Simulation summary

According to DFT-PBEsol, WSi2 (C11b), (114)[1-10] symmetric tilt GB, B on Si site (one impurity atom per 0.82 nm²) (remark: not checked against measurements) has a ΔE_seg for the lowest-energy segregation site, bulk WSi2 substitutional reference (negative = attractive) of -1.19 eV.
According to DFT-r2SCAN, S substituting for Si at the coincidence interface of tetragonal WSi2(110) with N-terminated TiN(111) (substituting for Si on the interface plane, one solute atom per 0.71 nm², matched at 4:9 surface cells, rotated by 0.2°, TiN strained by 1.2% and 0.4%) (remark: not checked against measurements; an idealized interface, with no sites tried inside the TiN) has a segregation energy relative to a substitutional site in bulk WSi2 (negative = favorable segregation) of -1.54 eV.
According to RPBE, substitutional As on Si sites at the WSi2(110)/TaN(0001) interface (tetragonal WSi2, Ta-terminated WC-type TaN) (A = 0.71 nm² per solute, coincidence lattice of 4:9 surface meshes, azimuthal rotation 0.2°, TaN strained by 3.1% and 2.3%) (remark: not checked against measurements; an idealized interface, with no sites tried inside the TaN) has a ΔE_seg for the lowest-energy segregation site, bulk WSi2 substitutional reference (negative = attractive) of -0.43 eV.